* HfZrO4 (Pc), Ga on Hf's site next to Si on Hf's site, polar orthorhombic phase, Hf and Zr in alternate (001) planes, charge 0, spin 1/2, about C1 symmetry, nucleus: Zr with 7 O at 2.01 to 2.39 Å, 2.39 Å from the atom with the most spin: PBEsol on HSE06 geometries (remark: a lower, rearranged state exists; the isotropic part is numerically unsure by about 3 MHz; the isotropic part lacks core polarization) isotropic ⁹¹Zr hyperfine coupling a 2.86 MHz
* baddeleyite (zirconium(IV) oxide), germanium-for-zirconium substitution next to a strontium-for-zirconium substitution (Ge_Zr–Sr_Zr), charge -1, spin 1/2, about C1 symmetry, nucleus: Zr with 7 O at 2.07 to 2.21 Å, 2.16 Å from the atom with the most spin: DD-PBE0 on HSE06 geometries (remark: this charge is never the stable one; the isotropic part is numerically unsure by about 3 MHz; the isotropic part lacks core polarization) isotropic ⁹¹Zr hyperfine coupling a 5.72 MHz